| formula | symmetry | method | density of states within about 0.4 eV of the Fermi energy [states/eV per atom] |
|---|---|---|---|
| NbWMoSi6 | Fmm2 | r2SCAN+rVV10 | 0.246 |